DFT results

compound & symmetry & case & theory & remark & electron work function [eV] \\
\hline
orthorhombic VCr & Cmmm, #65 & (010) facet, thickness t = 8.3 Å & mBEEF & doubtful: the cell isn't fully relaxed & 4.91 \\